Calculated properties

- Heusler Rh2MnSn (Fm-3m): HSE06 net magnetization 1.3 μ_B/atom; vs experimental value: saturation moment per atom 0.775 μB (L2_1)
- xenotime YbPO₄: optB88-vdW net magnetization 0.2 μ_B/atom
- Th2S3 (Pnma): PBE net magnetization 0.0 μ_B/atom
- orthorhombic SmCrO₃ (Pnma): rev-vdW-DF2 (remark: in its own antiferromagnetic order; 4f moments left out) net magnetization 0.0 μ_B/atom
- B20 FeSi: RPBE net magnetization 0.0 μ_B/atom; vs experimental value: FeSi (phase not stated): saturation moment per atom 0.1 μB (5 K, disordered alloy, per Fe atom, magnetisation measurements)
- Ni3V2O8 (Cmce): optB88-vdW (remark: in its own antiferromagnetic order) net magnetization 0.0 μ_B/atom
- Ce3Ga3Ge2O10S3 (P-62c): PBE+D3 net magnetization 0.1 μ_B/atom
- cubic Mo₃Sb₇ (Im3̄m): r²SCAN+D4 net magnetization 0.0 μ_B/atom
- GdAlO₃ perovskite (Pnma): vdW-DF-cx (remark: in its own antiferromagnetic order) net magnetization 0.0 μ_B/atom
- orthorhombic FeOCl (Pmmn): HSE06+D3 (remark: in its own antiferromagnetic order) net magnetization 0.0 μ_B/atom
- cubic Cr₂₃C₆ (Fm3̄m): HSE06 net magnetization 0.1 μ_B/atom
- B2 RuAl (Pm3̄m): optB86b-vdW net magnetization 0.0 μ_B/atom